InGaZnO4 (amorphous, quench rate = 270 K/ps), O atom (bonded to 1 In, 1 Ga and 2 Zn; 3.76 Å from the defect) at interstitial H (charge +1; as a hydroxyl; nearest metals Zn at 2.3 Å, In at 2.6 Å, Ga at 2.6 Å, Zn at 2.7 Å and In at 3.0 Å) | r²SCAN (remark: such values missed their lab check; a learned potential made the glass) | electric quadrupole coupling constant C_Q of the O-17 nucleus 2.61 MHz | quadrupolar asymmetry 0.40